DFT results

| formula | symmetry | system | measured | functional | remark | result |
|---|---|---|---|---|---|---|
| Cd6Se5Te | No. 146 | +2% [0001] uniaxial strain | - | DFT-PBEsol | - | hole mass (harmonic mean over directions) 0.144 m_e; energy relative to the unstrained cell 2.034 meV/atom; uniaxial stress, positive in tension 1.203 GPa |
| Al2InN3 | No. 164 | (0001) plane strained biaxially by -2% | - | PET-OMat-S (machine-learned potential) | - | energy relative to the unstrained cell 12.95 meV/atom; mean in-plane stress, positive in tension -10.87 GPa |
| rutile-type ReO2 | - | - | ReO2 (phase not stated): formation enthalpy = -418 kJ/mol | MS2 | doubtful: it includes the strain energy of another functional's geometry | formation energy -1.34 eV per atom |
| Hf2ZrRuN4 | No. 47 | (001) biaxial strain, ε∥ = +1.6%, ε⊥ = 0 | - | revTPSS | - | density of states within about 0.2 eV of the Fermi level 0.345 states/eV per atom |
| ScInGa2O6 | No. 146 | constrained to the ScInAl2O6 lattice | - | HSEsol | - | computed band gap 5.06 eV |
| Ag5AuSn2 | No. 38 | - | - | DFT (r2SCAN) | doubtful: it includes the strain energy of another functional's geometry | formation energy 0.00 eV per atom |
| BaSrTi2O6 | No. 38 | - | - | TPSS | doubtful: it includes the strain energy of another functional's geometry | formation energy -3.17 eV per atom |
| CuBiAsCl | R3m | at 2 GPa | - | PBE+D3(BJ) | - | change in volume -5.144 % |